## Ag2NiGeO4 (Pmm2), -1% biaxial strain in the (001) plane
PBEsol results
magnetic moment: 0.08 μB/atom

## B2 TiAu
PBEsol results
magnetic moment: 0.39 μB/atom

## trigonal Co3Cu2 (P3m1), (0001) plane strained biaxially by -1%
PBEsol results
magnetic moment: 0.95 μB/atom

## rhombohedral LiLa2FeO6 (R-3), (0001) plane strained biaxially by -2.4%
r²SCAN results
magnetic moment: 0.30 μB/atom